{"compound": "MoMgB4", "space_group": "P6/mmm, No. 191", "method": "r2SCAN meta-GGA", "net magnetization [μB per atom]": 0.00}
{"compound": "LiClO3", "space_group": "C2/m", "method": "r²SCAN+rVV10", "net magnetization [μB per atom]": 0.00}
{"compound": "RhPtO2N", "space_group": "P21/c, No. 14", "method": "r2SCAN meta-GGA", "net magnetization [μB per atom]": 0.00}
{"compound": "Hf2ReAu", "space_group": "Fm-3m", "method": "r²SCAN+rVV10", "net magnetization [μB per atom]": 0.00}
{"compound": "ZnCuAs", "space_group": "F-43m, No. 216", "method": "DFT (PBE)", "net magnetization [μB per atom]": 0.00}
{"compound": "ErCuAs2", "space_group": "P4/nmm", "method": "r2SCAN meta-GGA", "remark": "4f moments left out", "net magnetization [μB per atom]": 0.00}
{"compound": "Ir6Ga2B", "space_group": "Fm-3m", "method": "r2SCAN meta-GGA", "net magnetization [μB per atom]": 0.00}
{"compound": "CsAs4O6Br", "space_group": "P6/mmm, No. 191", "method": "optB86b-vdW", "net magnetization [μB per atom]": 0.00}
{"compound": "ordered Ba0.5Ca0.5H2", "space_group": "Pmc21, No. 26", "method": "rev-vdW-DF2", "net magnetization [μB per atom]": 0.00}
{"compound": "Bi2Ti3CsSb3", "space_group": "P63/mmc, No. 194", "method": "r²SCAN+rVV10", "net magnetization [μB per atom]": 0.00}
{"compound": "cubic antiperovskite Ba3SbN", "space_group": "Pm-3m", "method": "DFT (PBE)", "net magnetization [μB per atom]": 0.00}
{"compound": "BaNaSb", "space_group": "P4/nmm, No. 129", "method": "r2SCAN meta-GGA", "net magnetization [μB per atom]": 0.00}
{"compound": "wurtzite copper iodide", "space_group": "P63mc, No. 186", "method": "r²SCAN+rVV10", "net magnetization [μB per atom]": 0.00}
{"compound": "RhZrSb", "space_group": "F-43m, No. 216", "method": "r²SCAN+rVV10", "net magnetization [μB per atom]": 0.00}
{"compound": "Nb2CsS4", "space_group": "Pmm2, No. 25", "method": "r2SCAN meta-GGA", "net magnetization [μB per atom]": 0.00}
{"compound": "CuZnTe2", "space_group": "P3m1", "method": "DFT (PBE)", "net magnetization [μB per atom]": 0.00}